Calculated properties

compound, symmetry, theory, result
Fe4CoAl, P3m1, r2SCAN, theoretical density 7.23 g/cc; energy relative to the most stable decomposition products 25 meV atom⁻¹; cohesive energy per atom 4.68 eV per atom; total DOS at the Fermi energy 0.58 per eV per atom
Fe2W Laves phase(0001) surface, -, r2SCAN, surface energy γ 2.96 J m⁻²